formula	case	theory	remark	QTAIM charge of Kr [e]	largest single-atom displacement of the glass network [Å]	distortion energy of the glass matrix [eV]	strain energy not recovered on removing the gas [eV]
Nb₂O₅ in the amorphous state	one Kr atom, at the TS, bottleneck of one cell, d(center–nearest atom) = 1.54 Å in the unperturbed host, guest–host d_min = 2.62 Å for Kr···O	r2SCAN+rVV10	a learned potential made the glass; bonds of the glass change; the gas only turns or shifts at the saddle	0.03	1.53	2.00	0.20